Calculated properties

Calculations on RbSrBO3 (P63/mmc) with DFT (r2SCAN) yield a nearest-neighbour bond length d(B–O) of 1.39 angstrom, a nearest-neighbour bond length d(Sr–O) of 2.53 angstrom and a nearest-neighbour bond length d(Rb–O) of 2.87 angstrom.

Calculations on Sm2CuS2O14Te2 (P-1) with DFT (r2SCAN) yield a nearest-neighbour bond length d(S–O) of 1.46 angstrom, a nearest-neighbour bond length d(Te–O) of 1.89 angstrom, a nearest-neighbour bond length d(Cu–O) of 1.94 angstrom and a nearest-neighbour bond length d(Sm–O) of 2.34 angstrom.